First-principles data

We ran LAK with a full core hole on r2SCAN geometries on the O atom (of those within 4 Å) whose 1s level changes most at an O vacancy (charge 0) in In-Zn-O in the amorphous phase (In:Zn at. ratio 2:1) (remark: such values missed their lab check; a learned potential made the glass; some sites may ionize in a larger cell; some sites aren't minima in HSE06; some sites include a lasting rearrangement of the glass) and found that its O K-edge XAS centroid shift std. dev. (1σ, 23 sites) is 0.15 eV, its shift of the O K-edge absorption centroid relative to the same atom without the defect, mean over the 7 sites bonded to 3 In is -0.02 eV, its O K-edge absorption centroid shift relative to the same atom without the defect, averaged over the 6 sites coordinated by 3 In and 1 Zn is -0.12 eV and its shift of the O K-edge absorption centroid relative to the same atom without the defect, mean over the 5 sites bonded to 4 In is -0.14 eV.
When the O atom (of those within 4 Å) whose 1s level changes most at an O vacancy (charge 0) in amorphous In-Ga-Zn-O (In:Ga:Zn = 4:2:3) is calculated with r2SCAN with a full core hole (remark: such values missed their lab check; a learned potential made the glass; some sites may ionize in a larger cell; some sites include a lasting rearrangement of the glass), the O K-edge XAS centroid shift std. dev. (1σ, 23 sites) is 0.18 eV, the averaged shift in the mean absorption energy of the O K edge relative to the same atom without the defect, 3 sites bonded to 2 In, 1 Ga and 1 Zn is -0.09 eV, the O K-edge absorption centroid shift relative to the same atom without the defect, averaged over the 4 sites coordinated by 3 In and 1 Zn is -0.06 eV and the averaged shift in the mean absorption energy of the O K edge relative to the same atom without the defect, 4 sites bonded to 1 In, 1 Ga and 1 Zn is 0.17 eV.